Mg₆ZnSi [Pm3̄, No. 200] by DFT (r2SCAN) -> formation energy 0.04 eV/atom